{"compound": "ScNiB4", "space_group": "Pbam", "method": "r2SCAN meta-GGA", "resistivity times mean free path along worst axis [×10⁻¹⁶ Ω m²]": 31.5}
{"compound": "tetragonal CuIrYGe2", "space_group": "I-4m2, no. 119", "method": "r2SCAN meta-GGA", "resistivity times mean free path along worst axis [×10⁻¹⁶ Ω m²]": 16.5}